First-principles data

Formula  Space group  Theory  Result
Ag₂NpO₂(PO₄)₂  C2/m  HSE06  maximum absolute site-projected moment within Np spheres 0.80 Bohr magnetons; maximum absolute site-projected moment within Ag spheres 0.54 Bohr magnetons; maximum absolute site-projected moment within O spheres 0.18 Bohr magnetons
cerium uranium nitride (Ce₅UN₆)  C2/m  HSE06  maximum absolute site-projected moment within U spheres 0.92 Bohr magnetons; maximum absolute site-projected moment within Ce spheres 0.91 Bohr magnetons